the study of a defect (r²SCAN, against HSE06's band edges, with one trapped carrier's self-interaction removed) run on LiWO3 (#2), H in an interstitial position finished: defect's formation energy in mid-gap, under the growth that favours it = 0.85 eV
DFT-HSE06 run on SrNb2Se4 (Cmm2) finished: calculated band gap = 1.08 eV
DFT-r2SCAN run on NiSi3P4 (#121) finished: calculated least direct gap = 0.63 eV
r²SCAN+rVV10 run on SrTeSe2 (#113) finished: calculated band gap = 1.29 eV
DFT-HSE06 run on CaMg2Mn2(CN2)5 (C2/m) finished: calculated least direct gap = 4.14 eV
DFT-r2SCAN run on TaS2Cl2 (#12) finished: net magnetic moment = 0.00 μB per atom
DFT-r2SCAN run on K3Sr5Ge4Ta4O24 (#215) finished: volume = 11.8 Å³ per atom
r²SCAN+rVV10 run on BaCd4Al12Se9S12 (#35), neutral vacant Cd site, Cd-rich regime finished: formation energy = 0.77 eV
BEEF-vdW run on La3InB (#221), compare: mixture finished: formation energy in BEEF-vdW = -0.171 eV per atom, spread of the formation energy over BEEF-vdW's ensemble = 0.100 eV per atom, spread of the energy above the mixture of its competing phases = 71 meV per atom, share of the ensemble in which it lies below the mixture of its competing phases = 0.00 %
DFT-r2SCAN run on Rb3TlF4 (#221) finished: net magnetic moment = 0.00 μB per atom
DFT-r2SCAN run on Dy5Lu3Mg2Ir2 (F-43m) finished: density = 9.37 g/cm³, states at Fermi level = 0.90 per eV per atom
DFT-r2SCAN run on nickel diphosphide (NiP2) (#62) finished: density = 4.49 g/cm³, energy above competing phases = 62 meV/atom, cohesive energy = 4.18 eV/atom, states at Fermi level = 0.05 per eV per atom [lab value: NiP2 (phase not stated): density = 4.7 g/cm³ (synthesised at 65 kbar)]
DFT-r2SCAN run on Ti6Ru7Al (#148), (21-30)-oriented surface finished: surface energy = 2.99 J/m²
DFT-r2SCAN run on Ag3Ga2Te5 (#44) finished: shear modulus = 13 GPa, Young's modulus = 36 GPa
DFT-r2SCAN run on Sc2Co3Si (#194), (0001)-oriented surface finished: work function = 3.34 eV
r²SCAN+U run on W2MoO9 (#2) finished: density = 6.03 g/cm³, energy above competing phases = 26 meV/atom
r²SCAN+U+rVV10 run on Cr3Ge2O7Cl3 (#160), (10-14)-oriented surface (remark: perhaps lowered by a distortion) finished: surface energy = 0.74 J/m²
DFT-r2SCAN run on Ti5N4 (#2) finished: density = 5.20 g/cm³, energy above competing phases = 5 meV/atom, cohesive energy = 6.55 eV/atom, states at Fermi level = 0.46 per eV per atom
DFT-r2SCAN run on LiCu3 (#59), (001)-oriented surface finished: adsorption energy of whole CO2 in r2SCAN = -0.92 eV
DFT-r2SCAN run on K3NaRu2O8 (#15) finished: shear modulus = 17 GPa, Young's modulus = 44 GPa
DFT-r2SCAN run on GdHf16(PN4)(CN2)9N14 (#143) (remark: the magnetic order is undecided) finished: largest atomic moment = 6.88 μB, magnetisation = 0.11 T, lead of parallel spins over the best other order = 0.0 meV per magnetic atom
r²SCAN+rVV10 run on Bi2ZnTiMoO9 (#8) finished: bulk modulus = 101 GPa
DFT-r2SCAN run on CaY6ThC10 (#10) finished: bulk modulus = 99 GPa
DFT-r2SCAN run on Sr2Ac4O5S3 (#166) finished: volume = 22.1 Å³ per atom